Computed values

formula; symmetry; system; theory; electron affinity [eV]
AgPd(SO4)2; C2/m; (112) surface, ending in O over O, from the bulk band edges; hybrid DFT (HSE06); 7.06
Cu2GaAlO4; P-3m1; (10-11) surface, ending in half a plane of Ga over O, from the bulk band edges; hybrid DFT (HSE06); 1.87